Q: What does RPA+ on r2SCAN's orbitals give for B migration by the vacancy mechanism in SiC (4H, on C's site, paired with a vacancy of C, charge -1) (remark: this method missed its lab check)?
A: The migration barrier in the (0 0 1) plane is 4.16 eV.

Task: estimate the HSE06 hybrid DFT result for the (100) surface of Zn4TeSe3 (space group P-43m) (ending in half a plane of Zn over TeSe, from the bulk band edges).
Answer: E_vac − E_VBM 5.67 eV

Task: estimate the HSE06 hybrid DFT result for the (110) surface of LiZnPO4·H2O (space group Pna21) (ending in H over O, half a plane of Li2H4, O, O, H and ZnPO2, from the bulk band edges).
Answer: conduction band minimum below the vacuum level 1.74 eV

Task: estimate the r2SCAN+rVV10 result for a randomly substituted solid solution of (Bi₀.₆₂₅Fe₀.₃₇₅)₂S₃ (space group Pnma, orthorhombic) (remark: The cell didn't keep the structure that is given, since its atoms moved up to 1.2 Å from their sites and it was strained by 20%, so its values are those of a distorted form).
Answer: mixing energy 84.1 meV/atom, regular-solution interaction parameter 0.897 eV per shared site, mass density 5.35 g/cm3 and excess volume over the linear Vegard interpolation between end members 12.7 %

Task: estimate the r2SCAN+rVV10 with HSE06 band edges result for substitutional Co on the Mg site in MgZnTe₂ (space group P4̄m2, tetragonal) (remark: further charges may be stable).
Answer: ZPL position for hole capture by a center of charge -1 1.84 eV, Franck–Condon relaxation energy on hole trapping by the -1 charge state 0.18 eV, mean phonon energy Eph for capture of a hole by the -1 charge state 21 meV, HR factor S, lower limit (h⁺ capture, charge state -1) 8.9, ΔEb (classical, nonradiative hole capture, q = -1) 3.77 eV and emission peak energy for radiative hole capture in charge state -1 1.66 eV

Q: What does HSE06 hybrid DFT give for an interstitial N atom adjacent to a substitutional As impurity in Si (remark: shallow levels aren't counted)?
A: The upper limit of the stable charge-state range is 2 e and the lower limit of the stable charge-state range is 0 e.

Q: What does r2SCAN meta-GGA give for the CuPt-ordered GaAlAs₂ (011̄8) surface (space group R3m, rhombohedral) (GaAlAs₂-terminated, with GaAlAs₂ beneath, from the bulk band edges)?
A: The E_vac − E_VBM is 5.32 eV.

Q: What does r2SCAN+U give for the SnMoF₅ (010) surface (space group C2/c, monoclinic) (Sn-terminated, with 2 F, F, 2 F and 2 Mo beneath)?
A: The atom-projected moment m of the Mo atoms closest to the surface is 1.69 Bohr magnetons.

Q: What does r2SCAN meta-GGA give for the antiperovskite Co₄N (100) surface (Co₂N-terminated, with 2 Co beneath)?
A: The E_vac − EF is 4.33 eV.

Task: estimate the r2SCAN meta-GGA result for a dilute Si solute in V3Se4 (space group C2/m) (remark: it replaces V; with a chemical potential of -1.92 eV for the replaced atom).
Answer: impurity solution energy relative to its pure element 0.30 eV

Task: estimate the HSE06 hybrid DFT result for the (20-1) surface of Cu2In2Se3S (space group C2) (ending in Cu over S, from the bulk band edges).
Answer: E_vac − E_VBM 5.76 eV

Task: estimate the HSE06 hybrid DFT result for substitutional Ti on the Zr site adjacent to substitutional La on the Zr site in monoclinic ZrO₂ (space group P2₁/c, monoclinic) (remark: the host may rearrange around La_Zr–Ti_Zr(+2); the host may rearrange around La_Zr(+2); the host may rearrange around Ti_Zr(+2)).
Answer: complex binding energy for Fermi level at the host's own trapped hole's level (positive means attraction) 0.32 eV